DFT results

[evGW0@r2SCAN] MgPb2SnSe4 (Cmmm, orthorhombic): calculated band-gap energy = 0.75 eV